First-principles data

(0001) cleavage through a layer of interstitial H in hexagonal SiC (P6₃mc) (4H polytype, 6.1 H per nm² or 1 per 2 primitive cells of the plane, neutral cell, cut between atomic planes 1.89 Å apart, with Si outermost on one side and C on the other, with H on the relaxed surface after cleaving, on the side cut with C outermost) was studied in DFT-r2SCAN, where its Bader charge of H equals 0.04 e, its shortest H-C distance equals 1.099 Å, its height of H above the outermost host atom equals 1.10 Å and its magnetic moment of H equals 0.00 μB.